## TeSe4 (Cc)
r²SCAN+rVV10 results
exfoliation energy: 13.0 meV Å⁻²
energy of exfoliation: 64 meV atom⁻¹
exfoliation energy from a more stable stacking: 16.0 meV Å⁻²

## VCrSe₄ (P2/m)
r²SCAN+rVV10 results
exfoliation energy: 21.1 meV Å⁻²
energy of exfoliation: 69 meV atom⁻¹
exfoliation energy from a more stable stacking: 21.8 meV Å⁻²
single-layer work function Φ: 5.65 eV
layer thickness z_max − z_min from atomic coordinates: 3.09 Å

## PbCd3Cl8 (R-3m)
r²SCAN+rVV10 results
exfoliation energy: 11.7 meV Å⁻²
energy of exfoliation: 53 meV atom⁻¹
ionization potential of the 2D sheet: 7.46 eV

## SnGaS₃ (P2₁)
r²SCAN+rVV10 results
exfoliation energy: 16.2 meV Å⁻²
energy of exfoliation: 38 meV atom⁻¹
single-layer electronic density of states at the Fermi energy: 0.19 per eV per atom
single-layer work function Φ: 5.39 eV
layer thickness z_max − z_min from atomic coordinates: 7.19 Å

## TaSe₃ (tantalum triselenide) (Pmmn)
r²SCAN+rVV10 results
exfoliation energy: 19.4 meV Å⁻²
energy of exfoliation: 67 meV atom⁻¹
exfoliation energy from a more stable stacking: 25.5 meV Å⁻²
single-layer electronic density of states at the Fermi energy: 0.35 per eV per atom
single-layer work function Φ: 5.70 eV

## Mn₃BrCl₇ (P3m1)
r²SCAN+U+rVV10 results
exfoliation energy: 10.9 meV Å⁻²
energy of exfoliation: 44 meV atom⁻¹
exfoliation energy from a more stable stacking: 12.4 meV Å⁻²
single-layer electronic density of states at the Fermi energy: 0.62 per eV per atom

## C₁₆H₂₀Mo₆N₆NiO₂₂ (P1̄)
r²SCAN+rVV10 results
exfoliation energy: 38.6 meV Å⁻²
energy of exfoliation: 42 meV atom⁻¹
ionization potential of the 2D sheet: 4.57 eV
electron affinity of the monolayer: 2.52 eV

## V₃Nb₅S₂₀ (Cm)
r²SCAN+rVV10 results
exfoliation energy: 23.8 meV Å⁻²
energy of exfoliation: 57 meV atom⁻¹
vacuum level shift ΔE_vac across the layer: 0.10 eV
layer thickness z_max − z_min from atomic coordinates: 7.27 Å

## UNaO₃Cl (P2₁/m)
r²SCAN+rVV10 results
exfoliation energy: 11.6 meV Å⁻²
energy of exfoliation: 24 meV atom⁻¹
exfoliation energy from a more stable stacking: 14.6 meV Å⁻²

## V2O2BrCl (Pmm2)
r²SCAN+U+rVV10 results
exfoliation energy: 15.3 meV Å⁻²
energy of exfoliation: 32 meV atom⁻¹
vacuum level shift ΔE_vac across the layer: 0.29 eV
layer thickness z_max − z_min from atomic coordinates: 5.38 Å

## C₂H₄K₂N₂O₅ (P2₁/c)
r²SCAN+rVV10 results
exfoliation energy: 28.5 meV Å⁻²
energy of exfoliation: 45 meV atom⁻¹
ionization potential of the 2D sheet: 4.84 eV
electron affinity of the monolayer: 1.28 eV

## ThI₂Cl₂ (C2/m)
r²SCAN+rVV10 results
exfoliation energy: 10.8 meV Å⁻²
energy of exfoliation: 53 meV atom⁻¹
ionization potential of the 2D sheet: 7.05 eV
electron affinity of the monolayer: 3.99 eV

## NbCrTe₅ (P2₁/m)
r²SCAN+rVV10 results
exfoliation energy: 24.5 meV Å⁻²
energy of exfoliation: 75 meV atom⁻¹
single-layer work function Φ: 4.48 eV
layer thickness z_max − z_min from atomic coordinates: 8.40 Å
layer-to-layer distance in the crystal: 9.02 Å

## Sn₃Bi₂Se₆ (R3̄m)
r²SCAN+rVV10 results
exfoliation energy: 18.9 meV Å⁻²
energy of exfoliation: 26 meV atom⁻¹
ionization potential of the 2D sheet: 5.28 eV

## PuTlRbSe₃ (P2₁/m)
r²SCAN+rVV10 results
exfoliation energy: 25.2 meV Å⁻²
energy of exfoliation: 77 meV atom⁻¹
ionization potential of the 2D sheet: 5.13 eV

## GeSb (germanium antimonide) (R3̄m)
r²SCAN+rVV10 results
exfoliation energy: 19.0 meV Å⁻²
energy of exfoliation: 68 meV atom⁻¹
ionization potential of the 2D sheet: 5.10 eV

## Sn(SO₄)₂·2H₂O (P2₁/c)
r²SCAN+rVV10 results
exfoliation energy: 23.0 meV Å⁻²
energy of exfoliation: 36 meV atom⁻¹
exfoliation energy E_exf with the layer frozen at its bulk geometry: 46.2 meV Å⁻²
ionization potential of the 2D sheet: 8.79 eV

## CuC6N2H4SCl (Ima2)
r²SCAN+rVV10 results
exfoliation energy: 26.8 meV Å⁻²
energy of exfoliation: 40 meV atom⁻¹
vacuum level shift ΔE_vac across the layer: 3.35 eV
layer thickness z_max − z_min from atomic coordinates: 6.19 Å

## GdLaO₂I₂ (P4mm)
r²SCAN+rVV10 results
exfoliation energy: 16.3 meV Å⁻²
energy of exfoliation: 45 meV atom⁻¹
vacuum level shift ΔE_vac across the layer: 0.27 eV
layer thickness z_max − z_min from atomic coordinates: 6.11 Å

## BaCaNi2Si2 (P4mm)
r²SCAN+rVV10 results
exfoliation energy: 47.7 meV Å⁻²
energy of exfoliation: 126 meV atom⁻¹
single-layer electronic density of states at the Fermi energy: 0.73 per eV per atom
single-layer work function Φ: 2.57 eV
layer thickness z_max − z_min from atomic coordinates: 5.03 Å

## CaMn(HAsO₄)₂·2H₂O (P1̄)
r²SCAN+U+rVV10 results
exfoliation energy: 49.4 meV Å⁻²
energy of exfoliation: 71 meV atom⁻¹
exfoliation energy E_exf with the layer frozen at its bulk geometry: 69.2 meV Å⁻²
ionization potential of the 2D sheet: 5.48 eV

## RhPBr2 (P3m1)
r²SCAN+rVV10 results
exfoliation energy: 19.5 meV Å⁻²
energy of exfoliation: 53 meV atom⁻¹
vacuum level shift ΔE_vac across the layer: 0.53 eV
layer thickness z_max − z_min from atomic coordinates: 4.91 Å

## UHI₂ (R3m)
r²SCAN+rVV10 results
exfoliation energy: 15.8 meV Å⁻²
energy of exfoliation: 58 meV atom⁻¹
ionization potential of the 2D sheet: 4.24 eV

## Y₃C (Immm)
r²SCAN+rVV10 results
exfoliation energy: 127.7 meV Å⁻²
energy of exfoliation: 582 meV atom⁻¹
single-layer electronic density of states at the Fermi energy: 0.83 per eV per atom
single-layer work function Φ: 3.01 eV
single-layer total magnetization: 1.41 μB per formula unit